First-principles data

Calculations on a surface Ti atom (bonded to 5 N, and to C of the adsorbate; level with the adsorbate-free surface's top heavy atom) beside intact adsorbed acetone on pristine TiN (100) facet (0.86 nm⁻² coverage) with RPBE ΔSCF on r2SCAN+rVV10 geometries (remark: its lab check passed, but had no case like this) yield a XPS chemical shift of Ti 2p3/2 from the substrate component of 0.15 eV. With PBEsol ΔSCF on r2SCAN+rVV10 geometries, we obtain for a surface Ti atom (bonded to 2 H and 8 Si, and to B of the adsorbate; level with the adsorbate-free surface's top heavy atom) beside intact adsorbed B2H6 on bare C54-TiSi2(001) (coverage 0.64 per nm²) (remark: its lab check passed, but had no case like this; the thin slab distorts; the surface is metastable, as it has a lower form; at best metastable, as a reacted form is lower) a XPS chemical shift of Ti 2p3/2 from the substrate component of 0.45 eV.